Simulation summary

[LAK with a full core hole on r2SCAN geometries] amorphous In-Ga-Zn oxide (In:Ga:Zn = 5:1:3), O atom (neighbours Zn at 2.01 Å (which has 4 O), In at 2.11 Å (5 O), In at 2.17 Å (7 O), In at 2.30 Å (6 O); 2.51 Å from the defect) at an O vacancy (charge +2; the missing O was bonded to 2 In and 1 Zn; nearest metals Zn at 2.0 Å, In at 2.4 Å, In at 2.5 Å, In at 3.4 Å and In at 3.5 Å), 1 eV broadening, energy scale calibrated to ZnO's measured peak (remark: not checked against measurements; a learned potential made the glass): O K-edge absorption intensity at the top of peak 1 of 3 (as a cross section) = 1.20 Mb, cross section at the 2nd of 3 maxima in the O K-edge NEXAFS = 0.67 Mb, O K-edge absorption cross section at the 3rd of 3 peaks = 0.34 Mb
[rev-vdW-DF2] surface reaction AlHI_ads → AlH_ads + I_ads on NiAl(110), Al/Ni termination (remark: this method puts whole depositions too far uphill): reaction energy for separately adsorbed reactants and products = 0.02 eV
[a collision-limit estimate on r2SCAN-D4//PBE0-D3(BJ)] gas-phase reaction SeH(vinyl) → SeH + vinyl (remark: not checked against measurements): maximum possible log10 k∞ at 200 °C, k∞ in s⁻¹ = -14.4, maximum possible log10 k∞ at 300 °C, k∞ in s⁻¹ = -8.8, maximum possible log10 k∞ at 400 °C, k∞ in s⁻¹ = -4.9
[scalar-relativistic ωB97M-V] an isolated pair of neutral Te and Ba atoms, lowest electronic state found, head-on collision, by centre-of-mass energy (remark: not checked against measurements): minimum internuclear distance at a collision energy of 1 eV = 2.255 Å, minimum internuclear distance at a collision energy of 3 eV = 2.163 Å, minimum internuclear distance at a collision energy of 10 eV = 1.963 Å, minimum internuclear distance at a collision energy of 30 eV = 1.683 Å, minimum internuclear distance at a collision energy of 100 eV = 1.333 Å, minimum internuclear distance at a collision energy of 300 eV = 1.030 Å